Simulation summary

[DFT-PBEsol] Fe-Co-Zn compound FeCo₃Zn₄ (P4/mmm), -3% biaxial strain in the (001) plane: density of states within about 0.2 eV of the Fermi level = 1.279 states/eV per atom, spin polarisation near the Fermi level = -73.58 %, largest spin moment on one atom = 2.305 μB, energy relative to the unstrained cell = 11.51 meV/atom, mean in-plane stress, positive in tension = -5.683 GPa